First-principles data

rhombohedral Sc₂SbSe (R-3m, rhombohedral), (10-10) surface, 10.2 Å film
functional: PBEsol
γ_surf: 1.19 J m⁻²

Hf4Zr4Mo3WIr4 (P-43m)
functional: PBEsol
calculated VBM–CBM gap: 0.00 eV

tetragonal TiRu₂NiAl₂ (P4mm, tetragonal), Mo replacing Ti (Mo_Ti), 1 in 4
functional: HSE06
substitution energy E_sub: 2.28 eV

2H-NbSe₂, Ru replacing Nb (Ru_Nb), 1 in 8
functional: HSE06+D3(BJ)
remark: doubtful: it includes the strain energy of another functional's geometry
substitution energy E_sub: -0.09 eV

tetragonal Ti₂TaNi₂Al₅ (P4/mbm, tetragonal)
functional: EAM (force field)
remark: doubtful: it relaxed to a cell whose proportions differ from the given one's by over 8%
K_0: 88 GPa

CsB2TaO6 (Pmn21), Hf substituting for Ta, 1 in 4
functional: PBEsol
substitution energy E_sub: 1.26 eV

tetragonal CuBO₂ (I-42d, tetragonal), Al replacing B (Al_B), 1 in 10
functional: PBEsol
calculated maximum gap around the Fermi energy: 0.588 eV
calculated E_LUMO − E_HOMO: 0.588 eV

Hf3Fe2Ni (P4/mmm), neutral Ni vacancy, 24-atom cell, from the pure elements
functional: HSE06
remark: doubtful: it includes the strain energy of another functional's geometry
energy of formation: 1.21 eV

Hf2O (Pnnm)
functional: PBEsol
θ_D from elastic constants: 390.0 K

D019 Fe3Sn (P63/mmc)
functional: PBEsol+DMFT
largest paramagnetic-state d-shell local moment at long times: 1.896 μB
maximum instantaneous local moment of a d shell: 2.385 μB

YPd6Ga4 (P-6m2)
functional: r2SCAN+SOC
N(E) within ~0.4 eV of E_F: 0.388 states/eV per atom

monoclinic InGa₄N₄Sb (Cm, monoclinic)
functional: optPBE-vdW
remark: doubtful
N(E) within ~0.4 eV of E_F: 0.127 states/eV per atom